At the PBEsol level, CaMgTe2 (P3m1) shows a static relative permittivity of 7.